1. Ga3AlO6 (space group R3), Ge substituting for Ga (site 1 of 3), 1 in 12: MACE-MPA-0 (machine-learned potential) substitution energy 1.1 eV
2. InGa2AlO6 (space group No. 146), Ge_Al center, 1 out of 4: LDA (remark: doubtful: it includes the strain energy of another functional's geometry) substitution energy 5.0 eV
3. Al5BN6 (space group R3), Ge substituting for B, 1 in 4: PET-OMat-S (machine-learned potential) substitution energy 1.1 eV
4. C15 ZrZn2, Y_Zr center, 1 out of 8: r2SCAN substitution energy 0.1 eV
5. ZrTi2N3 (space group No. 139), W_Ti center, 1 out of 10: PET-MAD-S 1.6 (machine-learned potential) substitution energy 4.1 eV
6. half-Heusler TiPtGe, Ir_Pt center, 1 out of 8: PBE substitution energy 0.6 eV
7. TiNbAl6 (space group No. 123), Cd_Al center (next to 8 Al and 4 Nb), 1 out of 24: MACE-MPA-0 (machine-learned potential) substitution energy 1.7 eV
8. Nb2W2MoS10, As_S center (site 4 of 5) in a sheet, 1 out of 20: LDA (remark: doubtful: it includes the strain energy of another functional's geometry) substitution energy 2.6 eV
9. Cd6S5Se (space group No. 8), Zn_Cd center (site 1 of 6), 1 out of 18: PET-MAD-S 1.6+D3(BJ) (machine-learned potential) substitution energy -0.3 eV
10. Ag3AsO4 (space group No. 218), Sn_As center, 1 out of 4: PET-OMat-S (machine-learned potential) substitution energy 0.9 eV
11. Sb4SSe3I4 (space group Pm), P substituting for Se (site 2 of 3), 1 in 6: r²SCAN+D3(BJ) (remark: doubtful: it includes the strain energy of another functional's geometry) substitution energy 1.9 eV
12. Na2LiSbO4 (space group No. 187), Zn_Li center, (0001) biaxial strain ε_∥ = -1% (ordered-cell indexing), 1 of 4 sublattice sites: PET-OMAD-S (machine-learned potential) substitution energy -0.6 eV
13. CdHgZn2S4 (space group No. 156), Sb_Zn center (site 2 of 2), 1 out of 8: PBEsol substitution energy 3.0 eV
14. MgSiN2 (space group No. 156), C_N center (3-fold site), 1 out of 18: AM05 (remark: doubtful: it includes the strain energy of another functional's geometry) substitution energy 2.6 eV
15. LiRhB2 (space group No. 187), P_B center, 1 out of 12: r2SCAN substitution energy 1.0 eV
16. Ga3NPAs (space group P3m1), Sn substituting for As, 1 in 4: vdW-DF-cx (remark: doubtful: it includes the strain energy of another functional's geometry) substitution energy 1.5 eV
17. WSSe (space group P-6m2), V substituting for W (next to 6 S), 1 in 8: PET-OMAD-S+D3(BJ) (machine-learned potential) substitution energy -0.5 eV
18. Ag6InSn (space group No. 123), Al_Sn center, 1 out of 4: PET-MAD-S 1.6 (machine-learned potential) substitution energy -0.1 eV
19. Al4PAs3 (space group No. 25), Cd_Al center (next to 4 As), 1 out of 16: PBEsol substitution energy 1.6 eV
20. Cs2PdCl4 (space group No. 123), In_Pd center, 1 out of 4: MACE-MPA-0 (machine-learned potential) substitution energy -0.7 eV
21. Sn3SiGe4 (space group No. 8), Al_Sn center (site 1 of 3), 1 out of 12: r2SCAN (remark: doubtful: it includes the strain energy of another functional's geometry) substitution energy -0.1 eV
22. Ga2Al3 (space group No. 12), Sn_Ga center, 1 out of 16: PBE substitution energy 0.5 eV
23. Ti2MoCN2 (space group P-6m2), S substituting for N, 1 in 8: TPSS (remark: doubtful: it includes the strain energy of another functional's geometry) substitution energy 1.6 eV
24. K4Cl3Br (space group No. 166), Sr_K center (next to 6 Cl), +1% biaxial strain in the (0001) plane (cubic {111}), 1 in 16 substituted: PBEsol substitution energy 0.8 eV